Computed values

| Crystal | System | Method | Remark | W 4f7/2 binding energy (referenced to the Fermi level, calibrated to one measured line) [eV] | W 4f7/2 chemical shift referenced to the substrate's own W 4f7/2 line [eV] |
|---|---|---|---|---|---|
| W(110) (clean surface) | surface W atom (bonded to 10 W, and to P of the adsorbate; level with the adsorbate-free surface's top heavy atom; one of 3 alike) beside reacted PCl3 (split into P (on W) and 3 × Cl (on W)), areal coverage of 0.88 per square nanometer | RPBE ΔSCF on r2SCAN+rVV10 geometries | its lab check passed, but had no case like this; other products may be lower | 31.22 | -0.17 |